Simulation summary

CoAl (cobalt aluminide) (No. 198), +1.2% shear deformation between [110] and [001] / PBEsol / mean nearest-neighbour (NN) spacing 2.360 Å / min. Al–1NN distance 2.353 Å / maximum distance from Al to its first-shell neighbors 2.830 Å